- AlCo5NbTi [Pmm2]: PET-OMat-S (machine-learned potential) formation energy -0.30 eV/atom
- Nb2Ru3Ti2W [P4mm]: DFT (r2SCAN) formation energy -0.44 eV/atom
- Ni3Te2 [Cmcm]: DFT (r2SCAN) formation energy -0.10 eV/atom
- Cd2MgSe4Sn [Imm2]: mBEEF (remark: doubtful: it includes the strain energy of another functional's geometry) formation energy -0.38 eV/atom
- AuPd4 [I4/mmm]: PET-MAD-S 1.6 (machine-learned potential) formation energy -0.02 eV/atom
- AgCo4Ti3 [R-3m]: PET-OMat-S (machine-learned potential) formation energy -0.26 eV/atom
- CoF4Rb2 [I4/mmm], in the ferromagnetic phase: DFT (r2SCAN) (remark: doubtful: it includes the strain energy of another functional's geometry) formation energy -2.67 eV/atom
- Co3Fe12Ni [Pm-3m]: DFT (r2SCAN) formation energy -0.11 eV/atom
- BiLu2N [P4/nmm]: DFT (LDA) (remark: doubtful: it includes the strain energy of another functional's geometry) formation energy -1.40 eV/atom
- Mg6PtRh2 [P-3m1]: SOGGA11 formation energy -0.46 eV/atom
- AgMgSe4Zn2 [Ama2]: DFT (LDA) (remark: doubtful: it includes the strain energy of another functional's geometry) formation energy -0.55 eV/atom
- MgTe2Zr [P6_3/mmc]: mBEEF formation energy -0.87 eV/atom
- Li2PdSe2 [Cmc2_1]: rev-vdW-DF2 (remark: doubtful: it includes the strain energy of another functional's geometry) formation energy -0.84 eV/atom
- AsGeRh2 [Pmc2_1]: DFT-PBEsol formation energy -0.60 eV/atom
- In2Ga2PAs3 [F-43m]: DFT (LDA) (remark: doubtful: it includes the strain energy of another functional's geometry) formation energy -0.24 eV/atom
- PtSe6Sn2 [P-3m1]: rev-vdW-DF2 formation energy -0.35 eV/atom